LDA run on rhombohedral Ba3Sb2O8 (space group R-3m) finished: cell volume per atom = 16.6 Å3/atom
PBEsol run on Na2InAlSe4 (space group I-4) finished: cell volume per atom = 27.8 Å3/atom
PBEsol run on orthorhombic InGa2Sb3 (indium gallium antimonide) (space group Cmc2_1) finished: K_0 = 48 GPa
HSE06 run on Sn4PbTe5 (space group I4) finished: cell volume per atom = 32.6 Å3/atom
HSE06 run on K2CdGeCl6 (space group R3) finished: theoretical energy gap = 3.13 eV
LDA run on orthorhombic YNiB2 (yttrium nickel boride) (space group Amm2), at 6 GPa finished: cell volume per atom = 12.5 Å3/atom
PBEsol+DMFT run on hexagonal TiAs (titanium arsenide) (space group P6_3/mmc) finished: largest screened d-shell local moment in the paramagnetic phase = 0.104 μ_B, largest instantaneous d-shell moment m_inst = 1.617 μ_B, mass enhancement factor = 1.199
HSE06 run on MgYCuAsP (space group Cm) finished: cell volume per atom = 19.9 Å3/atom
LDA run on monoclinic MoGeO2 (space group C2/m), -1% biaxial strain in the (010) plane finished: average Fermi velocity = 6.170 10⁵ m/s, average of the two in-plane principal stresses (tension taken as positive) = -3.292 GPa
mBEEF run on tetragonal Ga2AlN3 (gallium aluminum nitride) (space group I-4m2), -0.75% biaxial strain in the (110) plane finished: strain energy per atom = 1.034 meV atom⁻¹, average of the two in-plane principal stresses (tension taken as positive) = -2.290 GPa
PBEsol+D3(BJ) run on Ga2Al3N5 (space group Imm2) finished: hole effective mass (harmonic mean over directions) = 0.883 m_0
SevenNet-l3i5 (machine-learned potential) run on hexagonal Hf2Zr3MoN6 (hafnium zirconium molybdenum nitride) (space group P-62m) finished: K_0 = 263 GPa
SCAN0 run on Mo3S3Se2Te (space group Cm) finished: theoretical energy gap = 2.06 eV
HSEsol run on Ca2NbN3 (space group C2/c) finished: theoretical energy gap = 2.01 eV
PBEsol+DMFT run on NbAl (space group Pnma) finished: largest screened d-shell local moment in the paramagnetic phase = 0.111 μ_B, largest instantaneous d-shell moment m_inst = 1.746 μ_B, mass enhancement factor = 1.109
PBEsol run on tetragonal Mg6In2C (magnesium indium carbide) (space group P4/mmm) finished: K_0 = 52 GPa
SevenNet-0 (machine-learned potential) run on PbFe2O4 spinel (remark: not the ground state) finished: speed of sound (longitudinal, polycrystalline) = 4.327 km s⁻¹, aggregate shear-wave velocity V_S = 1.669 km s⁻¹, elastic Debye temperature θ_D = 237.2 K
PBEsol run on monoclinic Bi2Te2O7 (space group C2/m) (remark: doubtful) finished: hole effective mass (harmonic mean over directions) = 1.937 m_0
LDA run on tetragonal In4NPAs2 (space group P-42m) finished: formation energy from the elements = -0.09 eV atom⁻¹
LDA run on O1-NiO2, -0.75% uniaxial strain along [1-100] finished: strain energy per atom = 0.525 meV atom⁻¹, uniaxial normal stress (compression negative) = -2.467 GPa
SevenNet-l3i5+D3(BJ) (machine-learned potential) run on Ca4Nb2O9 (space group P63/m) finished: C44 = 42.13 GPa, ν (Hill average) = 0.304, speed of sound (longitudinal, polycrystalline) = 6.532 km s⁻¹, aggregate shear-wave velocity V_S = 3.464 km s⁻¹, elastic Debye temperature θ_D = 478.1 K
mBEEF run on monoclinic MoV2N (molybdenum vanadium nitride) (space group C2/m) finished: mean density of states in a window of roughly ±0.2 eV centred on E_F = 0.682 states/eV per atom, average Fermi velocity = 3.904 10⁵ m/s
revM06 run on tetragonal ZrBa2S2Te2 (space group I4/mmm) finished: theoretical direct band gap = 2.043 eV
r2SCAN run on LaNiPdAs2 (space group I-4m2) finished: softest optical mode frequency at q = 0 (negative if unstable) = -26.59 cm-1
AM05 run on D022 VAl3 (space group I4/mmm) finished: mean density of states in a window of roughly ±0.4 eV centred on E_F = 0.295 states/eV per atom
PBEsol run on monoclinic InRb5C2O6F2 (space group Pm) finished: cell volume per atom = 18.6 Å3/atom
vdW-DF3-opt2 run on cubic ZrAuIn intermetallic (space group F-43m), -1.5% biaxial strain in the (111) plane finished: cell volume per atom = 22.0 Å3/atom
optB88-vdW run on KAuO2 (space group Cmcm), +0.75% biaxial strain in the (001) plane finished: strain energy per atom = 0.439 meV atom⁻¹, average of the two in-plane principal stresses (tension taken as positive) = 0.492 GPa
HSE06 run on trigonal SrMg2P2 (strontium magnesium phosphide) (space group P-3m1) finished: theoretical direct band gap = 3.001 eV
r2SCAN run on monoclinic TaNb3V intermetallic (space group Cm) finished: mean bond length at the Nb site for 8-fold coordination = 2.820 Å, mean bond length at the V site for 8-fold coordination = 2.772 Å
AM05 run on tetragonal SnSiAs2 (space group I-42d) finished: mean density of states in a window of roughly ±0.2 eV centred on E_F = 0.122 states/eV per atom
PET-OMat-S (machine-learned potential) run on monoclinic KLa2NbO6 (potassium lanthanum niobium oxide) (space group C2/m), -1.5% biaxial strain in the (010) plane finished: strain energy per atom = 4.276 meV atom⁻¹, average of the two in-plane principal stresses (tension taken as positive) = -2.920 GPa